DFT results

When the FeSeS (0 1 0) surface in P21/c, #14 (5.5 Å film) is calculated with PBEsol, the theoretical bandgap energy is 0.00 eV.